First-principles data

Task: estimate the PBE result for tetragonal Hf$_{3}$NbO$_{8}$ (space group P-4m2) ((001) biaxial strain, ε$_{∥}$ = +2%, ε$_{⊥}$ = 0) (remark: doubtful).
Answer: energy relative to the unstrained cell 15.90 meV/atom

Task: estimate the PBEsol result for monoclinic YGaAlN$_{3}$ (space group Cm).
Answer: mean electron effective mass 0.67 electron masses

Task: estimate the PBE result for orthorhombic TiAlAs (space group Fdd2) ((001) biaxial strain, ε$_{∥}$ = +3.6%, ε$_{⊥}$ = 0).
Answer: density of states within about 0.2 eV of the Fermi level 0.390 states/eV per atom, energy relative to the unstrained cell 35.69 meV/atom and mean in-plane stress, positive in tension 9.500 GPa

Q: What does PBEsol give for La2ScAlO6 (space group I4/m) (+0.5% biaxial strain in the (100) plane)?
A: The hole mass (harmonic mean over directions) is 0.953 m_e, the energy relative to the unstrained cell is 0.595 meV/atom and the mean in-plane stress, positive in tension is 1.841 GPa.

Task: estimate the LDA (VWN) result for CdSnO2 (space group P21/m).
Answer: calculated smallest direct gap 1.100 eV

Task: estimate the GLLB-SC result for InScO3 (space group P3m1) (+2.4% biaxial strain in the (11-20) plane).
Answer: mean electron effective mass 0.39 electron masses

Task: estimate the r²SCAN result for tetragonal TiWO$_{5}$ (space group I4mm) (pressurized to 8 GPa).
Answer: volume 16 Å³ per atom

Q: What does HSE06@PBE give for a 2D form of WSSe?
A: The calculated band gap is 2.2 eV.

Task: estimate the PBE result for rhombohedral RuPtNi$_{2}$ (space group R-3m) (remark: doubtful: it includes the strain energy of another functional's geometry).
Answer: formation energy 0.1 eV per atom

Task: estimate the PBE+SOC result for Nb2SiC (space group P4/mmm).
Answer: density of states within about 0.2 eV of the Fermi level 0.529 states/eV per atom and mean Fermi velocity 5.620 10⁵ m/s

Task: estimate the PET-OMat-S (machine-learned potential) result for tetragonal ReMnAl$_{2}$Pb$_{2}$ (space group P-4m2).
Answer: formation energy 0.2 eV per atom

Task: estimate the SevenNet-l3i5 (machine-learned potential) result for tetragonal LaBiAl$_{2}$O$_{6}$ (space group P4/nbm).
Answer: volume 11 Å³ per atom